Compound, Symmetry, Case, Theory, Remark, Result
ordered AgAlS₀.₅Se₁.₅, No. 5, "substitutional Te on the S site, 1 in 4", HSE06 hybrid DFT, doubtful: it includes the strain energy of another functional's geometry, substitutional energy 0.95 eV
barium gold oxide Ba₂AuO₄, No. 139, "(001) facet, 6.4 Å film", optPBE-vdW, -, average DOS within approximately ±0.2 eV of the Fermi level 0.271 states/eV per atom
titanium chloride TiCl₂, No. 160, "sheet, 3 layers", rVV10, -, computed Eg (direct) 0.987 eV
MgSnN2, -, "(100) film, about 9 Å thick ({10-10} on the underlying hexagonal axes), with Pb for the outermost Sn", HSE06 hybrid DFT, -, ionization energy 5.15 eV
BMo₄Si, No. 124, "(101) facet, 9.2 Å film", HSE12s, doubtful: it includes the strain energy of another functional's geometry, specific surface energy 2.77 J m⁻²
intermetallic PtPd₆Au₂, No. 12, "neutral Au vacancy, 36-atom cell", HSE06 hybrid DFT, -, average DOS within approximately ±0.4 eV of the Fermi level 1.030 states/eV per atom
iron oxide Fe₃O₄, No. 141, "substitutional Bi on the Fe site (4-fold site), 1 in 12", HSE06 hybrid DFT, -, total spin moment per cell 51 μB; largest single-site spin moment (m_max) 4.027 μB
intermetallic Au₅Cu₄Ga₂, No. 12, -, optB88-vdW, doubtful: it includes the strain energy of another functional's geometry, E_f -0.03 eV/atom
intermetallic ScFeIrRh, No. 216, "(110) facet, 4.4 Å film", PBEsol+DMFT, -, largest screened d-shell local moment in the paramagnetic phase 2.615 μB; instantaneous d-shell moment (maximum over sites) 2.834 μB
ordered Zr₀.₇₅Ti₀.₂₅Se₀.₂₅Te₁.₇₅, No. 156, "substitutional P on the Te site (site 6 of 7), 1 in 21", DFT-LDA, -, average DOS within approximately ±0.4 eV of the Fermi level 0.456 states/eV per atom
ordered Sn₀.₀₆₂₅Ge₀.₃₇₅Si₀.₅₆₂₅, No. 6, "substitutional P on the Si site (site 1 of 9), 1 in 18", WC, doubtful: it includes the strain energy of another functional's geometry, substitutional energy 0.22 eV
wurtzite-stannite Cu2CdGeS4, Pmn21, "Hg substituting for Cd, 25% Hg", HSE06 hybrid DFT, -, lattice parameter along the a axis 7.737 Å; b 6.593 Å; c-axis lattice parameter 6.327 Å; average nearest-neighbor distance at the 4-coordinate dopant site 2.563 Å; volumetric strain based on volume per atom 0.116 %